Formula & Symmetry & Case & Theory & Remark & Result \\
\hline
amorphous 2:3:1 indium-gallium-zinc oxide & - & O atom (bonded to 3 Ga at 1.85 to 1.95 Å), defect-free, quenched sample 8 & HSE06 on r²SCAN geometries & such values missed their lab check; a learned potential made the glass & ¹⁷O NMR quadrupolar coupling parameter C_Q 6.55 MHz \\
bare Ir(111) & - & band of the rock of CH3 bonded to N (the 2nd highest in wavenumber of 4 such; one mode per cell) at the reacting site after the step Hf(NMe2)4 → Hf(NMe2)3* + NMe2*, 1.0 nm² cell & GGA-PBEsol & such values missed their lab check in r2SCAN+rVV10; the product may have lower forms & harm. freq. 1141 cm⁻¹ \\
hydroxylated monoclinic HfO2 (-111) facet with 2.3 terminal OH and 2.3 μ-OH groups per nm² & - & C atom (in C10H24N3W; bonded to 3 H and C; 4.8 Å above the adsorbate-free surface's top heavy atom; one of 3 alike) of the adsorbed product of the step O-H* + W(NtBu)2(NMe2)2 → O-W(NtBu)2(NMe2)* + HNMe2, coverage 0.76 per nm² & r²SCAN ΔSCF on r²SCAN+rVV10 geometries & its lab check passed, but had no case like this; the product may have lower forms & binding energy Eb of the carbon 1s level with respect to the vacuum level of the surface without adsorbates (calibrated to one measured line) 290.00 eV \\
P substituting for Ti in amorphous Ti47N33O20 & - & mean over sites & r²SCAN & not checked against measurements; a learned potential made the glass & energy of substitution with P and Ti chemical potentials taken from the bulk elements 3.58 eV \\
Nb2N & P-31m & Sb in solid solution, rich limits set by the pure elements or spontaneous vacancies, ignoring other compounds & optB86b-vdW on r²SCAN geometries & the same calculation in r2SCAN missed its lab check; this route is in doubt & Nb-rich equilibrium activation enthalpy of diffusion via V_Nb, with its most stable site as the zero of energy 5.65 eV; N-rich equilibrium activation enthalpy of diffusion via V_Nb, with its most stable site as the zero of energy 4.07 eV \\
Si vacancy with added 3 H near the interface of HfSiO4 on Si(001) & - & 3.1 Å into the Si from interface 1, the upper (001) face of Si against HfSiO4 & r²SCAN & one site in one model; shallow levels aren't counted & preferred charge state for a Fermi level at the Si valence-band edge 1 e; q at EF = E_CBM of Si -1 e \\
CdTe & - & rhenium-for-cadmium substitution, net spin 0 μB at charge +1 and 1 μB at charge 0, in a metastable form at charge 0 & r²SCAN + one-dimensional multiphonon theory with HSE06 coupling & a lower electronic state was found; other routes probably dominate; such values missed their lab check badly, and real capture can be far faster & direct nonradiative multiphonon electron capture cross section at T = 300 K, initial charge state +1 1.1e-16 cm² \\
clean Ge(100)-p(2×2) surface with asymmetric dimers & - & N atom (in C2H6N; bonded to 2 C, and to Ge of the surface) of the adsorbed product of the step SiH(NMe2)3 → SiH(NMe2)2* + NMe2*, coverage 0.78 per nm² & PBEsol ΔSCF on r²SCAN+rVV10 geometries & its lab check passed, but had no case like this; the product may have lower forms & binding energy Eb of the nitrogen 1s level with respect to the vacuum level of the surface without adsorbates (calibrated to one measured line) 402.60 eV \\
one Hf atom adsorbed on the Ta-terminated side of a clean θ-TaN(0001) slab & - & - & transition-state theory on RPBE with rev-vdW-DF2's prefactor & the same calculation in r2SCAN+rVV10 missed its lab check on barriers & k_hop per path along the easiest direction (T = 25 °C) 2.7e+08 s⁻¹; k_hop per path along the easiest direction (T = 100 °C) 1.6e+09 s⁻¹; k_hop per path along the easiest direction (T = 250 °C) 1.2e+10 s⁻¹; k_hop per path along the easiest direction (T = 400 °C) 3.5e+10 s⁻¹ \\
In substituting for Ti in amorphous Ru50Ti50 & - & mean over sites & PBEsol on r²SCAN geometries & not checked against measurements; a learned potential made the glass; only 1 site gave a value & energy of substitution with In and Ti chemical potentials taken from the bulk elements 1.02 eV \\
bilayer model 2 of a-SiO2 on top of a-InGaZnO4 & - & In atom (bonded to 4 O at 2.07 to 2.25 Å and 1 N at 2.09 Å; bonded to the added N; 1.6 Å into the amorphous InGaZnO4 from the interface) at an O vacancy with 2 N in place of 2 O beside it (charge 0; 1.3 Å into the amorphous InGaZnO4 from the interface) in a stack & r²SCAN ΔSCF on HSE06 geometries & atoms' shifts narrowly missed their lab check; one small model of the interface; includes a wider rearrangement of the stack; atoms move off their sites & ΔBE (In 3d, same atom, with defect minus without) 0.15 eV \\
aqueous conversion of [Ta(HPO4)(H2PO4)(OH)3]⁻ (distorted octahedral, singlet, ligand bound by 3 phosphoryl O, protonated at phosphoryl O ×3) to [Ta(HPO4)(H2PO4)(OH)3(H2O)]⁻ (pentagonal bipyramidal, singlet, ligand bound by 3 phosphoryl O, protonated at phosphoryl O ×3) & - & balanced by liquid water; ligand, in any protonation state: phosphate & PBE0-D3(BJ)/SMD//B3LYP-D4 with no outer waters & not checked against measurements & standard Gibbs free energy change at 25 °C 23.2 kJ/mol \\